Compound  Space group  Functional  Remark  Computed absorption edge offset above Eg [eV]  Direct optical absorption onset E_onset at 10 μm⁻¹ [eV]  Direct absorption coefficient at 589 nm [per μm]  Limiting efficiency of a 0.5-micrometre-thick solar cell based on the direct absorption spectrum [%]
CrMoO4  C2/c  r2SCAN+U shifted to the HSE06 gap  -  0.24  2.42  0.00  16.0
CoTb7I12  R-3  r2SCAN+rVV10 shifted to the HSE06 gap  4f levels left out  0.08  1.19  6.6  18.8
tetragonal BiLaOS2  -  r2SCAN+rVV10 shifted to the HSE06 gap  -  0.00  1.76  33  32.8
Ca6As2PBr3  C2/m  r2SCAN+rVV10 shifted to the HSE06 gap  -  0.22  2.70  0.00  12.8